First-principles data

CrNiAs in P-62m, No. 189
functional: r2SCAN
remark: doubtful: it includes the strain energy of another functional's geometry
E_f: -0.34 eV/atom

NiAs-type PtSn
functional: revTPSS
E_f: -0.62 eV/atom
measured: formation enthalpy -117 kJ/mol, or -0.607 eV/atom (NiAs type, 298 K)

SiSH2 in P4/mmm, No. 123
functional: PET-OMAD-S (machine-learned potential)
E_f: 0.14 eV/atom

Sn2LiAg3H4 in C2, No. 5
functional: PBE
remark: doubtful: it includes the strain energy of another functional's geometry
E_f: 0.28 eV/atom

HfTa2C3 in C2/m
functional: PBE
E_f: -0.80 eV/atom

NaMn2InTe4 in I-42m, No. 121
functional: optB88-vdW
E_f: -0.31 eV/atom

BaSnHf2O6 in P4/mmm, No. 123
functional: MACE-MPA-0 (machine-learned potential)
E_f: -3.06 eV/atom

MnCoAgGe in F-43m, No. 216
functional: PBEsol
E_f: 0.22 eV/atom